First-principles data

We ran DFT (PBEsol) on Hf-substituted Al site in an a-Al2O3 stack with Mo(110) electrodes on both sides and 6.2 more O per square nanometre (2.3 Å from the electrode's outermost atomic layer at interface 1, bonded to 5 O, 8.9×10¹³ cm⁻²) (remark: one site in one model; not checked against measurements) and found that its formation energy at the electrode's Fermi level (against hcp Hf and fcc Al) is -0.63 eV.
When F_i in an a-HfO2 stack with TiN(001) electrodes on both sides (interface 2, 9.1 Å from the electrode's outer plane, in the amorphous HfO2 film, 8.6×10¹³ /cm²) is calculated with HSE06 hybrid DFT (remark: one site in one model; the defect moves or rebonds away from this site; includes a wider rearrangement of the stack; only one void was searched; not checked against measurements), the formation energy at the Fermi energy of the electrode, using the F2 molecule as the chemical potential reference is -4.22 eV.
We ran r2SCAN meta-GGA on aluminum on the silicon site in an amorphous HfO2/amorphous SiO2 stack between TiN(001) electrodes with 1.7 excess oxygen atoms per nm² (9.9 Å from the electrode's outer plane at interface 2 (with the amorphous SiO2) and 0.9 Å from the boundary between the oxides, in the amorphous SiO2, at a site bonded to 4 O, 8.6×10¹³ per cm²) (remark: one site in one model; includes a wider rearrangement of the stack; a lone defect's would differ; not checked against measurements) and found that its formation energy at the electrode's Fermi level (against fcc Al and Si) is -2.14 eV.
When H interstitial in a TiN(001)/amorphous Ta2O5/TiN(001) stack containing 5.2 additional O per nm² (interface 1, 3.3 Å on the electrode side, density per area 8.6×10¹³ cm⁻²) is calculated with HSE06 hybrid DFT (remark: one site in one model; not checked against measurements), the formation energy at the Fermi energy of the electrode, using the H2 molecule as the chemical potential reference is 2.34 eV.